Computed values

compound & system & method & Al-C distance (bond that the reaction forms) [Å] & Al-C Mayer bond order (bond that the reaction forms) \\
\hline
product complex of the gas-phase ligand exchange In(CH3)3 + Al(N(CH3)2)3 → In(N(CH3)2)(CH3)2 + Al(N(CH3)2)2(CH3) & singlet & ωB97X-D3(BJ) & 1.97 & 1.19 \\